Calculations on the Ba–S complex (Ba$_{Hf}$–S$_{O}$) in monoclinic HfO$_{2}$ (charge -1, spin 1/2, on the O site with 3 Hf at a mean 2.08 Å, about C1 symmetry, nucleus: Hf with 7 O at 2.05 to 2.29 Å, 3.39 Å from the atom with the most spin) with r2SCAN on HSE06 geometries (remark: this charge is never the stable one; the isotropic part lacks core polarization) yield a ¹⁷⁷Hf isotropic hyperfine parameter a$_{iso}$ of -9.67 MHz and a ¹⁷⁷Hf anisotropic hyperfine parameter b (A∥ = a + 2b) of -0.36 MHz.